DFT results

We ran r²SCAN on Ir3Pt (space group C2/m) and found that its cell length a is 4.742 Å, its unit cell dimension b is 2.738 Å and its lattice constant c is 9.057 Å.